DFT-r2SCAN gives C on Si's site with added H near the interface of SiO2 on the polar faces of 4H-SiC (5.8 Å into the 4H-SiC from interface 1, the Si face, (0001), of 4H-SiC against SiO2) (remark: one site in one model; the passivant doesn't stay bonded at the defect; not checked against measurements) a binding energy (positive if bound) relative to interstitial H 7.0 Å into the 4H-SiC (Fermi level at the VBM of 4H-SiC) of 1.81 eV and a binding energy (positive if bound) relative to interstitial H 7.0 Å into the 4H-SiC (Fermi level at mid-gap of 4H-SiC) of 1.99 eV.